Ru(EtCp)2 adsorbed on Al/Ru-terminated RuAl(110); RPBE//rev-vdW-DF2 (remark: the same calculation in rev-vdW-DF2 missed its lab check); adsorption energy E_ads (negative = bound) 0.49 eV; formation energy (reference species: Ru(s), CH4(g), H2(g)) 16.48 eV
Ga-Zn-O in the amorphous phase (Ga:Zn at. ratio 1:5), Zn atom (neighbours O at 1.93, 1.98, 2.01 and 2.09 Å; nearest metal Zn at 2.76 Å; 2.12 Å from the defect) at an O vacancy holding one H (charge 0; as H on metal; the missing O was bonded to 4 Zn; nearest metals Zn at 1.8 Å, Zn at 1.9 Å, Zn at 2.1 Å, Zn at 2.4 Å and Zn at 3.6 Å); HSE06 on r2SCAN geometries (remark: not checked against measurements; a learned potential made the glass; the isotropic part lacks core polarization; this form is never the stable one in HSE06); contact hyperfine coupling to the Zn-67 nucleus 13.7 MHz; principal ⁶⁷Zn HFCC (smallest in magnitude) 12.8 MHz; ⁶⁷Zn hyperfine principal value (intermediate in magnitude) 13.2 MHz; largest-magnitude principal component of the zinc-67 hyperfine interaction 15.1 MHz
the second transition state in the aqueous cleavage of the Ti-O bond of Ti(OH)3-OSi(OH)3 (a cluster model of a silicate of Ti) by HCl, 3 further explicit waters, etchant at 1 mol/L, its parts already together, a path on which the metal first binds the new group; at this point: H transfer; B3LYP-D4/C-PCM; abs(ν_imag) 549 1/cm
(0001)-oriented wurtzite Ga0.67Sc0.33N between short-circuited iridium-terminated IrAl(001) electrodes, 8 cation planes thick, ordered alloy with zigzag chains of the rarer cation, CsCl-type IrAl strained to fit the film, abrupt single-domain model, planes numbered from the interface P points away from; r2SCAN+rVV10 (remark: not checked against measurements); cation–anion polar displacement along the film normal in cation plane 1 0.54 Å; cation–anion polar displacement along the film normal in cation plane 2 0.58 Å; cation–anion polar displacement along the film normal in cation plane 3 0.57 Å; cation–anion polar displacement along the film normal in cation plane 4 0.57 Å; cation–anion polar displacement along the film normal in cation plane 5 0.57 Å; cation–anion polar displacement along the film normal in cation plane 6 0.58 Å
reaction SiH4* → SiH3* + H* on Ni-terminated δ-Ni2Si(100) (axes b < a < c) precovered with 1.9 (EtCp) per nm², surface cell area 1.57 nm²; harmonic transition-state theory on optB88-vdW//rev-vdW-DF2 (remark: the same calculation in rev-vdW-DF2 missed its lab check on clean surfaces' barriers; any barrier to entering the layer is left out); base-10 logarithm of the reaction probability per incident gas molecule at 300 °C, if not blocked by the layer 0.0
amorphous Ga-Zn oxide (Ga:Zn = 5:1), O atom (bonded to 2 Ga and 1 Zn; 2.43 Å from the defect) at an O vacancy with one H 2.2 Å away (charge -1; as H on metal; the missing O was bonded to 2 Ga and 1 Zn; the metals nearest to the vacant site are Ga at 1.4 Å, Ga at 1.6 Å, Zn at 2.4 Å, Ga at 2.7 Å and Zn at 3.1 Å); LAK on r2SCAN geometries (remark: such values missed their lab check; a learned potential made the glass; metals trap two of the electrons); C_Q(¹⁷O) 5.59 MHz
a 5-atom Re cluster on Ag(111), lowest form found, unreacted with the surface; DFT (PBEsol) (remark: the same calculation in r2SCAN+rVV10 missed its lab check; rests on an intact structure that is metastable against reacting with the surface); per-atom dissociation energy of the supported cluster into isolated adatoms 3.33 eV; reaction energy for cluster(N) → cluster(N−1) + isolated adatom, all adsorbed 4.38 eV; ΔE per atom relative to bulk metal 2.98 eV; cluster binding energy per atom with respect to atoms in vacuum (> 0 if bound) 5.80 eV; energy cost of dividing into two surface-bound clusters with 3 and 2 atoms 5.14 eV
Si(OH)2F-OSi(OH)3 (SiO2 cluster model) + H2O at TS1 of aqueous Si-O bond cleavage, 6 further explicit waters, in pure water, associative path; at this point: Si-O forms; B3LYP-D4/C-PCM; Si(central)–O(leaving) bond length 1.615 Å; abs(ν_imag) 167 1/cm; r(Si–O, forming) 2.274 Å; angle between the forming bond and the leaving-group bond 85 °